the mean of r2SCAN and BEEF-vdW gives O/Pt(111) after exposure to 30 L of O2 at 400 K (remark: a saddle wasn't confirmed) a ΔE_ads for the last O atoms to adsorb of -1.08 eV and an average adsorption energy per O atom of -1.08 eV.
the mean of r2SCAN and BEEF-vdW predicts that O adsorbed on monolayer Pt on Ir(111) after exposure to 100 L of O2 at 300 K has a ΔE_ads for the last O atoms to adsorb of -0.64 eV and an average adsorption energy per O atom of -0.57 eV.
the mean of r2SCAN and BEEF-vdW predicts that O adsorbed on monolayer Pt on Ru(0001) after exposure to 3 L of O2 at 350 K has a ΔE_ads for the last O atoms to adsorb of -0.37 eV and an average adsorption energy per O atom of -0.31 eV.